Simulation summary

ordered Zn$_{0.125}$Hg$_{0.875}$Se$_{0.5}$Te$_{0.5}$ [P3m1, trigonal] was studied in Stillinger-Weber (force field), where its bulk modulus B equals 48 GPa. A substitutional iron impurity at the zinc site ($\mathrm{Fe_{Zn}}$) (next to 3 Se and 1 Te) in ordered ZnSe$_{0.8}$Te$_{0.2}$ [Cm, monoclinic] (1 out of 15) was studied in HISS, where its calculated width of the largest electronic gap close to E$_{F}$ equals 2.331 eV, its calculated energy separation between the highest filled and lowest empty states equals 2.331 eV, its total magnetization of the cell equals 4 Bohr magnetons and its maximum site-projected spin moment equals 3.639 Bohr magnetons. Mg$_{3}$Sc$_{3}$CuGe$_{2}$ [P$\bar{6}$2m, hexagonal] was studied in vdW-DF-cx, where its density of electronic states g(E) within roughly 0.2 eV on either side of the Fermi level equals 0.399 states/eV per atom. Ti$_{3}$VWC$_{5}$ [R3m, rhombohedral] was studied in r²SCAN, where its a-axis length equals 3.037 angstrom and its length of lattice vector c equals 37.27 angstrom. Within AM05, N substituting for S in Na2CdSTe [P3m1] (25% N) (remark: doubtful) is found to have a calculated width of the largest electronic gap close to E$_{F}$ of 0.705 eV. Within r²SCAN+D3(BJ)-ATM, a substitutional germanium impurity at the boron site ($\mathrm{Ge_{B}}$) (site 2 of 2) in Ca$_{4}$LuB$_{3}$O$_{10}$ [Cm, monoclinic] (1 out of 6) is found to have a total magnetization of the cell of 1 Bohr magnetons and a maximum site-projected spin moment of 0.124 Bohr magnetons. A neutral Pd-on-La antisite in La2Pd6B [P-3m1] (27-atom cell, from the pure elements) was studied in MS0 (remark: doubtful: it includes the strain energy of another functional's geometry), where its formation energy equals 3.31 eV. The (110) facet of NpSb$_{2}$ (neptunium diantimonide) [Cmce, orthorhombic] (4.3 Å thick film) was studied in SevenNet-l3i5 (machine-learned potential), where its surface energy γ equals 0.47 J/m².